Simulation summary

At the PET-OMAD-S (machine-learned potential) level, SnTi4C2Se [No. 187] shows a bulk modulus of 146 GPa.

At the SG4 level, ZnIn2GeAs4 [I-42m] (on the lattice of ZnIn2SnAs4) shows a bulk modulus of 48 GPa.

At the DFT-LDA level, ordered Mg0.5Cd0.5Te [No. 123] shows a bulk modulus of 58 GPa.

According to MACE-MPA-0 (machine-learned potential), Ru21B6Sn2 [Fm-3m] has a bulk modulus of 292 GPa.

According to DFT (PBEsol), Fe3As [No. 194] has a bulk modulus of 140 GPa.

According to Stillinger-Weber (force field), Zn3Hg3SSe5 [No. 156] has a bulk modulus of 62 GPa.

According to PET-OMat-S (machine-learned potential), SrCuSn2Ge [I4mm] has a bulk modulus of 51 GPa.

According to DFT (PBEsol), HgCaGe [No. 194] has a bulk modulus of 65 GPa.

According to DFT (PBEsol), Al6PtCo3Ru2 [No. 123] has a bulk modulus of 200 GPa.

At the DFT-LDA level, Zn2GaFe3 [No. 123] (remark: doubtful: it relaxed to a cell whose proportions differ from the given one's by over 8%) shows a bulk modulus of 197 GPa.

At the PET-MAD-S 1.6 (machine-learned potential) level, Cd2Mg2CsAs3 [No. 47] shows a bulk modulus of 32 GPa.

According to rVV10, Ti2SiSbTe2 [No. 115] (on the lattice of Ti2SiAsTe2) has a bulk modulus of 68 GPa.

At the hybrid DFT (HSE06) level, W7Ta [No. 65] shows a bulk modulus of 317 GPa.

At the DFT (r2SCAN) level, GaFe5 [No. 123] (on the lattice of Fe5Si) shows a bulk modulus of 193 GPa.

At the PET-OMat-S (machine-learned potential) level, ordered Mg0.25Cd0.75Se0.75Te0.25 [No. 38] shows a bulk modulus of 42 GPa.

According to DFT (PBEsol), SnIrHfLi [No. 216] has a bulk modulus of 159 GPa.

According to DFT (PBEsol), Hf3GeO8 [No. 121] has a bulk modulus of 224 GPa.

According to DFT (PBEsol), CsLiZnS2 [I-4m2] has a bulk modulus of 34 GPa.

According to DFT (PBEsol), Pb3GaPd2 [No. 42] has a bulk modulus of 82 GPa.

According to PET-OMAD-S (machine-learned potential), CuSc [No. 221] (on the lattice of ScAg) has a bulk modulus of 51 GPa.

According to PET-OMat-S (machine-learned potential), PdCoSi4 [No. 123] has a bulk modulus of 132 GPa.

At the MACE-MPA-0 (machine-learned potential) level, ZnCuRhY3Cd3 [No. 190] shows a bulk modulus of 71 GPa.

At the PET-OMat-S (machine-learned potential) level, Hf2Ru2C3 [No. 12] shows a bulk modulus of 199 GPa.

At the MACE-MPA-0 (machine-learned potential) level, HgCo5 [No. 65] shows a bulk modulus of 167 GPa.